NaCu2P [Cmcm] | r²SCAN, with faces that PET-OMat relaxed and DFT didn't | E_form (5 nm NP, MLFF-only slab relaxation) -0.226 eV per atom